Simulation summary

[r2SCAN meta-GGA] Ti2CrPt (Fm-3m): Poisson's ratio (Hill) = 0.325, longitudinal sound speed in the polycrystalline material = 5.593 km s⁻¹, speed of sound (shear waves, polycrystal) = 2.849 km s⁻¹, θD^el = 390.0 K